Cs5IrO6 [C2/m] by DFT (r2SCAN) → shortest Ir–O bond length 1.91 Å, shortest Cs–O bond length 2.83 Å
InNb₂Ta [Cmmm] by DFT (r2SCAN) → shortest Ta–Nb bond length 2.88 Å, shortest In–In distance 2.89 Å
Cu₂ErTbO₄ [P-3m1] by DFT (r2SCAN) → shortest Cu–O bond length 1.81 Å, shortest Er–O bond length 2.26 Å, shortest Tb–O bond length 2.29 Å
Y3HfRu4 [P4/mmm] by DFT (r2SCAN) → shortest Hf–Ru bond length 2.80 Å, shortest Y–Ru bond length 2.90 Å